HSE06 predicts that Cs1 F5 K1 Mo1 O1 (space group Imm2) has a volume of 21 Å³/atom.
LDA gives a Ga1 In2 Te3(100) slab (space group C2/m) (d_slab = 19.2 Å) a work function of 4.5 eV.
WC gives a Co1 In5(100) slab (space group I4/mcm) (d_slab = 6.9 Å) (remark: doubtful: it includes the strain energy of another functional's geometry) a surface energy of 0.7 J/m2.
HSE06 gives a neutral Ge-on-Pt antisite defect (GePt) (next to 3 Ge, 5 Pt and 2 Si) in Ge3 Pt6 Si1 (space group C2/m) (30-atom cell, chemical potentials of the pure elements) (remark: doubtful: it includes the strain energy of another functional's geometry) a formation energy of 1.9 eV.
HSE06 gives Ge substituting for B in Ga3BP4 (space group Amm2) (1 in 4) a calculated widest gap near the Fermi level of 0.879 eV and a calculated gap between filled and empty levels of 0.000 eV.
MACE-MPA-0 (machine-learned potential) predicts that Al5 Ga1 Mn4 (space group C2/m) has a bulk modulus of 94 GPa.
HSE06 gives a Cr1 I3 Rb1(100) slab (space group C2/m) (d_slab = 13.6 Å) a net magnetic moment of 0.8 μB/atom.
r2SCAN+D3(BJ)-ATM gives Cu1 Pd2 Ta1 (space group I4/mmm) a density of states within about 0.4 eV of the Fermi level of 0.495 states/eV per atom.
TM predicts that a Ge dopant on an Al site (GeAl) (site 1 of 2) in Al2 Ga3 In2 P7 (space group R3m) (with 16.7% germanium) (remark: doubtful) has a net spin moment of the cell of 0.250 μB and a largest spin moment on one atom of 0.039 μB.
vdW-DF3-opt2 predicts that a neutral Ga monovacancy (VGa) (site 3 of 4) in As5 Ga4 In2 P1 (space group Cm) (36-atom cell, chemical potentials of the pure elements) (remark: doubtful: it includes the strain energy of another functional's geometry) has a formation energy of 3.1 eV.
r2SCAN predicts that As1 Ba4 Bi2 H4 Mg4 Sb1 (space group Pm) (remark: doubtful) has a mean electron effective mass of 0.51 m_e.
rVV10 predicts that a nanosheet of Si1 Te3 Y1 (space group P-31m) (number of layers: 1) has a calculated band gap of 0.9 eV.